First-principles data

1. Mg6 Pt5 Zn1 [P2/m, No. 10]: r2SCAN meta-GGA D$_{calc}$ 10.47 g cm⁻³, ΔE vs. competing phases 23 meV/atom, cohesion energy 4.14 eV per atom, Fermi-level density of states 0.27 per eV per atom
2. SrZrN2 [P4/nmm], (201) surface: r2SCAN meta-GGA surface formation energy 1.18 J m-2
3. B2 O4 Zn1 [Pc, No. 7]: HSE06 hybrid DFT theoretical direct band gap 7.14 eV
4. Ag1 Ba2 Na3 Te4 [P$\bar{3}$m1, No. 164]: r²SCAN+rVV10 K$_0$ 29 GPa
5. Al1 Mn3 [I4/mmm, No. 139]: r2SCAN meta-GGA average volume per atom 13.4 Å^3/atom
6. Mg2GaF7 [P42/mnm]: HSE06 hybrid DFT theoretical direct band gap 8.50 eV
7. Ag2 S2 Sn1 Te2 Zn1(112) [Fmm2, No. 42]: r²SCAN+rVV10 surface formation energy 0.44 J m-2
8. CaCl2 [Pa-3]: r²SCAN+rVV10 heat of formation -2.78 eV per atom; vs expt.: CaCl2 (hydrophilite, Pnnm): formation enthalpy -795 kJ/mol (298 K)
9. CdGa2SiAs4 [I-42m], (103) surface: r²SCAN+rVV10 surface formation energy 0.88 J m-2
10. Al12 Ba1 Cd4 S12 Se9 [Fmm2, No. 42]: r²SCAN+rVV10 K$_0$ 34 GPa
11. Al3 Hf2 Os1 [P6$_3$/mmc, No. 194]: r2SCAN meta-GGA heat of formation -0.64 eV per atom
12. Be1 Cu2 Si1 Te4 [Pmn2$_1$, No. 31]: HSE06 hybrid DFT average volume per atom 25.2 Å^3/atom